Within r²SCAN+rVV10, Cl5 Fr2 Nb1 O1 (I4mm, #107) is found to have a formation energy of -2.18 eV per atom.

YScPd4Ga2 (P-6m2) was studied in DFT (r2SCAN), where its formation energy equals -0.89 eV per atom.

Ac1 Ga1 Pd1 (P-6m2, #187) was studied in DFT (r2SCAN), where its formation energy equals -0.84 eV per atom.

Within DFT (r2SCAN), Ni5 Pt1 (P-62m, #189) is found to have a formation energy of 0.00 eV per atom.

Within DFT (r2SCAN), Ag1 Ca2 (P-62m, #189) is found to have a formation energy of -0.21 eV per atom.

Within DFT (r2SCAN), Ca1 F11 Pd2 (I4/mcm, #140) is found to have a formation energy of -1.90 eV per atom.

Within r²SCAN+rVV10, Cl6 Na1 Rb1 Te1 (P312, #149) is found to have a formation energy of -1.44 eV per atom.

Within r²SCAN+rVV10, Ge1 Pu1 S4 Tl1 (P-1, #2) is found to have a formation energy of -1.08 eV per atom.